DFT results

We ran r2SCAN+SOC on monoclinic Rb2Cu2HfTe4 in C2/m, No. 12 (remark: doubtful: it includes the strain energy of another functional's geometry) and found that its ΔHf is -0.84 eV atom⁻¹.
We ran LAK on Be(Mg)^× in tetragonal MgBeZn2O4 in I-42m, No. 121 (40-atom cell, from the pure elements) (remark: doubtful: it includes the strain energy of another functional's geometry) and found that its defect formation enthalpy ΔHf is 0.56 eV.
We ran DFT-HSE06 on Pd(Rh)^× in tetragonal RhPdIn2 in P4/mmm, No. 123 (32-atom cell) and found that its near-Fermi-level density of states (DOS, window half-width ≈ 0.4 eV) is 0.352 states/eV per atom.
When tetragonal HfZrCSi in P4/mmm, No. 123 is calculated with DFT-r2SCAN, the cell volume per atom is 16.1 Å³/atom.
When the (100) surface of ZnO in Pnma (8.5 Å film) is calculated with DFT-PBEsol, the surface energy per unit area is 0.73 J/m².
We ran DFT-PBEsol on the (010) surface of Ta5Ru in Cmmm (6.8 Å film) and found that its near-Fermi-level density of states (DOS, window half-width ≈ 0.2 eV) is 1.029 states/eV per atom.
When monoclinic CdIn5Al2Sb8 in C2, No. 5 (close pair) is calculated with DFT-r2SCAN, the shortest Cd–Cd distance is 4.539 angstrom.
When In(Sn) in rhombohedral Mg4Au2Sn in R-3m, No. 166 (1 in 4) is calculated with OFR2, the near-Fermi-level density of states (DOS, window half-width ≈ 0.4 eV) is 0.338 states/eV per atom.
When tetragonal Cu6MnWSe8 in P-4m2, No. 115 is calculated with r2SCAN+rVV10, the computed electronic gap between occupied and empty levels is 0.000 eV.
We ran DFT-r2SCAN on Cd(Pd) (6-fold site) in hexagonal BaPd5 in P6/mmm, No. 191 (1 in 30) and found that its unit-cell parameter a is 5.564 angstrom, its c is 4.361 angstrom, its average of the 6 shortest interatomic distances from the doping site is 2.738 angstrom and its change in cell volume per atom is 0.869 %.
We ran DFT-HSE06 on a (11-20)-oriented surface of rhombohedral Ca2LaZn2Ga2 in R-3m, No. 166 (6.6 Å film) and found that its near-Fermi-level density of states (DOS, window half-width ≈ 0.2 eV) is 0.655 states/eV per atom.
When the (001) surface of Sc3Te4 in C2/m (6.3 Å film) is calculated with DFT-r2SCAN, the ⟨dNN⟩ is 2.722 angstrom, the height difference between the highest and lowest nuclei in the film is 5.542 angstrom and the shortest interatomic distance d_min is 2.633 angstrom.
When Hf(Ti) in orthorhombic K2TiO3 in Cmcm, No. 63 (1 in 6) is calculated with vdW-DF2 (remark: doubtful: it includes the strain energy of another functional's geometry), the ΔE_sub is -0.57 eV.
We ran DFT-r2SCAN on trigonal Y3Rh2AuIn3 in P31m, No. 157 and found that its unit-cell parameter a is 7.649 angstrom and its c is 3.857 angstrom.
We ran DFT-r2SCAN on BaSr2Si3O9 in R3m and found that its conduction-band effective mass is 0.44 m_0.
We ran DFT-PBEsol on a (110)-oriented surface of tetragonal Rh2Pt3 in I4/mmm, No. 139 (7.7 Å film) and found that its near-Fermi-level density of states (DOS, window half-width ≈ 0.2 eV) is 1.641 states/eV per atom.
When V(Si)^× (next to 2 Pt, 1 Si and 6 Ti) in monoclinic Ti3Pt4Si4 in C2/m, No. 12 (33-atom cell, from the pure elements) is calculated with PET-OMAD-S (machine-learned potential), the defect formation enthalpy ΔHf is 2.65 eV.
We ran DFT-PBEsol on trigonal Mg7In2 in P-31m, No. 162 and found that its frequency of the lowest Γ-point optical mode (negative values denote imaginary frequencies) is 65.22 1/cm.
When the (100) surface of SrMg2InSn in I4mm (9.3 Å film) is calculated with r2SCAN+SOC (remark: doubtful: the k-mesh, or the interpolation on it, may be too coarse), the work function φ is 3.51 eV.
When a two-dimensional (2D) nanosheet of monoclinic WReS4 in Cm, No. 8 (1 layer) is calculated with rev-vdW-DF2, the work function φ is 4.60 eV.
When Hg substituting for Al (site 1 of 2) in In3AlN4 in Pm (1 in 4) is calculated with DFT-HSE06 (remark: doubtful: the k-mesh, or the interpolation on it, may be too coarse), the computed widest gap in the density of states around EF is 0.351 eV and the computed electronic gap between occupied and empty levels is 0.000 eV.
We ran B3LYP on Si(Ge) in tetragonal HfGeO4 in I4_1/amd, No. 141 (1 in 8) and found that its computed widest gap in the density of states around EF is 6.492 eV and its computed electronic gap between occupied and empty levels is 6.492 eV.
We ran DFT-r2SCAN on a neutral As vacancy in Nb4AsP3 in Pc (32-atom cell) and found that its mean outward relaxation of the nearest neighbours around the defect is -0.016 angstrom and its maximum host-atom displacement is 0.061 angstrom.
We ran DFT-r2SCAN on Ti(Ru)^× in tetragonal Ti2RuZn in P4/mmm, No. 123 (32-atom cell) and found that its near-Fermi-level density of states (DOS, window half-width ≈ 0.4 eV) is 0.669 states/eV per atom.